Compound, Symmetry, System, Theory, Remark, Apparent carrier density from the size of the mean Hall coefficient at 295 K [×10²² cm⁻³], Hall mobility at 295 K per nm of mean free path [cm²/(V s)]
Ni1 P2 W1, "P63/mmc, hexagonal", r²SCAN geometry, HSE06 + Boltzmann transport with a constant mean free path, the same calculation in r2SCAN missed its lab check, 1.53, 1.64
Mg1 P1 Pd5, "P4/mmm, tetragonal", r²SCAN geometry, LAK + Boltzmann transport with a constant mean free path, the same calculation in r2SCAN missed its lab check; the mean Hall coefficient's sign depends on the scattering that is assumed, 1.84, 1.89